crystal, symmetry, system, functional, remark, ionization potential (IP) [eV]
CdCl2-type cobalt chloride, #166, "2D sheet, 2L", rev-vdW-DF2, -, 6.39
Bi2SrO4, -, 2D sheet, HSEsol, -, 5.67
Bi2O2Te (bismuth oxytelluride), #139, "(101) surface plane, thickness t = 11.5 Å", DFT-PBE, -, 3.96
SnMgGe4O6, -, 2D sheet, DFT-r2SCAN, doubtful, 5.65
GaAl2P2As (010) surface, #44, thickness t = 11.7 Å, DFT-PBE, -, 5.37
Sb2OS2, -, sheet, SCAN, -, 5.59
Sc2O3 (scandium oxide), #167, "(0001) surface plane, thickness t = 7.1 Å", DFT-PBEsol, -, 8.38
BiSbSeTe2, #160, "2D sheet, 1L nanosheet", DFT-HSE06, doubtful, 5.85